Q: What does DFT-r2SCAN give for monoclinic TbInZrS5 (terbium indium zirconium sulfide) (P2_1/c, no. 14)?
A: The E_f is -1.64 eV atom⁻¹.

Task: estimate the DFT-r2SCAN result for tetragonal SrInAlO4 (strontium indium aluminum oxide) (I4mm, no. 107).
Answer: E_f -2.56 eV atom⁻¹

Task: estimate the DFT-r2SCAN result for a (101) slab of monoclinic FeNi3Ge4 (iron nickel germanide) (Pm, no. 6).
Answer: surface formation energy 1.50 J/m²

Q: What does DFT-r2SCAN give for Pd2SnF12 (R-3)?
A: The mass loss as F2 in the first decomposition step is 6.8 %.

Q: What does DFT-r2SCAN give for orthorhombic Nb6GaC4 (niobium gallium carbide) (Cmcm, no. 63)?
A: The shear modulus G is 137 GPa and the Young's modulus E is 345 GPa.

Q: What does DFT-r2SCAN give for a (01-12) slab of rhombohedral CuAuGa2Al2 intermetallic (R-3m, no. 166)?
A: The work function φ is 4.52 eV.

Q: What does PBEsol+DMFT at 600 K, paramagnetic give for KBa2RuNb2O9 (P63/mmc)?
A: The largest single-axis instantaneous local moment from dynamical mean-field theory is 1.30 μ_B, the largest long-lived local moment of the paramagnet along a single axis from dynamical mean-field theory is 0.12 μ_B and the Eg (DMFT, paramagnetic) is 0.0 eV.

Task: estimate the DFT-r2SCAN result for Cu2CdGeSe2S2 (C2).
Answer: D_calc 5.19 g cm⁻³, energy relative to competing phases 12 meV/atom and cohesion energy 3.43 eV atom⁻¹

Q: What does DFT-r2SCAN give for orthorhombic Tc5RuSb (technetium ruthenium antimonide) (Pbcm, no. 57) (no spin)?
A: The E_f is 0.01 eV atom⁻¹.

Experimentally, Pb3(AsO4)2 (phase not stated) has a density of 7.8 g/cm³.
Task: estimate the r2SCANh result for monoclinic lead(II) arsenate (C2/c, no. 15).
Answer: theoretical direct gap Eg^dir 4.69 eV, D_calc 7.47 g cm⁻³ and energy relative to competing phases -64 meV/atom

Q: What does r2SCAN+U give for Cu3WO5 (Pma2)?
A: The E_f is -1.28 eV atom⁻¹.

Q: What does DFT-r2SCAN give for B2 ZnMn (Pm-3m, no. 221)?
A: The D_calc is 7.09 g cm⁻³, the cohesion energy is 2.46 eV atom⁻¹ and the density of states at the Fermi energy is 0.375 per eV per atom.